Calculations on In on Hf's site next to Si on Hf's site in monoclinic HfO2 (P21/c) (charge -1, C1 symmetry, atom: the defect's Si, with 4 O as neighbours) with DFT-r2SCAN yield a largest wavenumber from the one-atom partial Hessian (rest of the lattice frozen) of 628 cm-1, an Einstein wavenumber along the intermediate principal axis (all other atoms fixed) of 596 cm-1 and an Einstein wavenumber along the softest principal axis (all other atoms fixed) of 522 cm-1. With HSE06 at r2SCAN's lattice, we obtain for a substitutional F impurity at the O site neighboring a substitutional Si impurity at the Zr site in m-zirconium(IV) oxide (charge -1, at a 4-fold site of O, C1 symmetry, atom: the defect's Si, with 3 O as neighbours) a largest wavenumber from the one-atom partial Hessian (rest of the lattice frozen) of 446 cm-1. Calculations on interstitial Si in beta-Si3N4 (P63/m) (charge -1, Cs symmetry, atom: the defect's Si, with 1 N and 2 Si as neighbours) with PBEsol at r2SCAN's lattice yield a largest wavenumber from the one-atom partial Hessian (rest of the lattice frozen) of 382 cm-1. With DFT-r2SCAN, we obtain for N on C's site next to interstitial H in 4H-SiC (P63mc) (4H polytype, charge 0, Cs symmetry, atom: the defect's H, with 3 Si as neighbours) a largest wavenumber from the one-atom partial Hessian (rest of the lattice frozen) of 1726 cm-1, an Einstein wavenumber along the intermediate principal axis (all other atoms fixed) of 1486 cm-1 and an Einstein wavenumber along the softest principal axis (all other atoms fixed) of 1301 cm-1. With DFT-r2SCAN, we obtain for a C interstitial neighboring an O interstitial in elemental silicon-I (charge +1, Cs symmetry, atom: the defect's C, with 3 Si as neighbours) a largest wavenumber from the one-atom partial Hessian (rest of the lattice frozen) of 989 cm-1, an Einstein wavenumber along the intermediate principal axis (all other atoms fixed) of 696 cm-1 and an Einstein wavenumber along the softest principal axis (all other atoms fixed) of 316 cm-1. Calculations on C on N's site next to Ge on Al's site in wurtzite AlN (P63mc) (charge +1, Cs symmetry, atom: the defect's C, with 1 Ge and 3 Al as neighbours) with HSE06 at r2SCAN's lattice yield a largest wavenumber from the one-atom partial Hessian (rest of the lattice frozen) of 765 cm-1. Calculations on a substitutional B impurity at the As site in zinc-blende gallium monoarsenide (charge 0, C3v symmetry, atom: the defect's B, with 3 Ga as neighbours) with DFT-r2SCAN yield a largest wavenumber from the one-atom partial Hessian (rest of the lattice frozen) of 589 cm-1, an Einstein wavenumber along the intermediate principal axis (all other atoms fixed) of 588 cm-1 and an Einstein wavenumber along the softest principal axis (all other atoms fixed) of 313 cm-1. With DFT-r2SCAN, we obtain for a substitutional Al impurity at the Si site neighboring a Li interstitial in alpha-quartz silicon(IV) oxide (charge 0, C2 symmetry, atom: the defect's Al, with 4 O and 1 Li as neighbours) a largest wavenumber from the one-atom partial Hessian (rest of the lattice frozen) of 628 cm-1, an Einstein wavenumber along the intermediate principal axis (all other atoms fixed) of 580 cm-1 and an Einstein wavenumber along the softest principal axis (all other atoms fixed) of 469 cm-1. Calculations on an O-on-N antisite defect neighboring a missing Si atom in orthorhombic Si2N2O (disilicon dinitride oxide) (Cmc21, No. 36) (charge -3, C1 symmetry, atom: the defect's O, with 2 Si as neighbours) with HSE06 at r2SCAN's lattice yield a largest wavenumber from the one-atom partial Hessian (rest of the lattice frozen) of 1056 cm-1. With DFT-r2SCAN, we obtain for Al on Ga's site next to interstitial H in wurtzite GaN (P63mc) (charge +1, Cs symmetry, atom: the defect's H, with 1 N and 1 Ga as neighbours) a largest wavenumber from the one-atom partial Hessian (rest of the lattice frozen) of 3449 cm-1, an Einstein wavenumber along the intermediate principal axis (all other atoms fixed) of 574 cm-1 and an Einstein wavenumber along the softest principal axis (all other atoms fixed) of 541 cm-1. With DFT-r2SCAN, we obtain for a S-on-Zn antisite defect in zinc-blende ZnS (F-43m, No. 216) (charge -1, C1 symmetry, atom: the defect's S, with 1 S as neighbours) (remark: may depend on the cell's size and k-points) a largest wavenumber from the one-atom partial Hessian (rest of the lattice frozen) of 325 cm-1, an Einstein wavenumber along the intermediate principal axis (all other atoms fixed) of 177 cm-1 and an Einstein wavenumber along the softest principal axis (all other atoms fixed) of 94 cm-1. With DFT-r2SCAN, we obtain for a substitutional F impurity at the O site in tetragonal HfSiO4 (hafnium(IV) silicate) (I41/amd, No. 141) (charge +1, Cs symmetry, atom: the defect's F, with 1 Si and 2 Hf as neighbours) a largest wavenumber from the one-atom partial Hessian (rest of the lattice frozen) of 593 cm-1, an Einstein wavenumber along the intermediate principal axis (all other atoms fixed) of 302 cm-1 and an Einstein wavenumber along the softest principal axis (all other atoms fixed) of 225 cm-1.